{"compound": "MnRh₂Se₂Te₂", "space_group": "C2/m", "method": "DFT (r2SCAN)", "Mn rms displacement from equilibrium along a, ⟨u_a²⟩^(1/2), at 298 K [Å]": 0.098, "root-mean-square displacement of manganese atoms along b at 298 K [Å]": 0.114, "√⟨u_c²⟩ of Mn at 298 K [Å]": 0.125, "Rh rms displacement from equilibrium along a, ⟨u_a²⟩^(1/2), at 298 K [Å]": 0.088, "root-mean-square displacement of rhodium atoms along b at 298 K [Å]": 0.074, "√⟨u_c²⟩ of Rh at 298 K [Å]": 0.073}
{"compound": "Al₂Se₃", "space_group": "Cc", "method": "DFT (r2SCAN)", "Al rms displacement from equilibrium along a, ⟨u_a²⟩^(1/2), at 298 K [Å]": 0.105, "root-mean-square displacement of aluminum atoms along b at 298 K [Å]": 0.104, "√⟨u_c²⟩ of Al at 298 K [Å]": 0.101, "Se rms displacement from equilibrium along a, ⟨u_a²⟩^(1/2), at 298 K [Å]": 0.110, "root-mean-square displacement of selenium atoms along b at 298 K [Å]": 0.108, "√⟨u_c²⟩ of Se at 298 K [Å]": 0.114}